Pt3Al in P4/mbm, r2SCAN structure by r2SCAN + spin-orbit coupling + Boltzmann transport with a constant relaxation time (remark: the same calculation in r2SCAN missed its lab check on Hall coefficients for a constant mean free path; the mean Hall coefficient's sign depends on the scattering that is assumed) => low-field ordinary Hall constant at 295 K for a field applied along the a direction (positive if hole-like) 2.77 ×10⁻¹⁰ m³/C, normal Hall coefficient at 295 K in a weak magnetic field parallel to c (negative for n-type conduction) 5.47 ×10⁻¹⁰ m³/C, ordinary Hall coefficient R_0 in the weak-field limit at 295 K, averaged over directions (negative for electron-like carriers) 3.67 ×10⁻¹⁰ m³/C